Simulation summary

[r²SCAN] P at the symmetric Σ9 (221)[1-10] tilt GB in Mo (bcc), 1.12 solute atoms per nm² (remark: this method missed its lab check): minimum segregation energy over all sites, relative to the most stable bulk Mo site (negative if bound) = -2.27 eV